Computed values

Crystal & Functional & Polycrystalline shear modulus in the Voigt-Reuss-Hill approximation [GPa] & VRH Young's modulus [GPa] & C11 [GPa] & C12 [GPa] & C13 [GPa] & C33 [GPa] \\
\hline
LiNbO3-type ZnSnO3 & rigid-ion Morse (force field) & 97.82 & 248.4 & 311.4 & 112.5 & 116.7 & 305.6 \\